Calculated properties

Q: What does r²SCAN+U give for CaNi(SO₄)₂ (No. 12)?
A: The elastic constant (C44) is 63.1 GPa, the elastic constant (C55) is 41.8 GPa, the elastic constant (C66) is 32.2 GPa, the elastic constant (C15) is -18.1 GPa, the elastic constant (C25) is -5.6 GPa and the elastic constant (C35) is -1.9 GPa.

Q: What does r2SCAN give for Sr₂Pd₃InGa₄ (No. 115)?
A: The states at the Fermi level is 0.55 per eV per atom.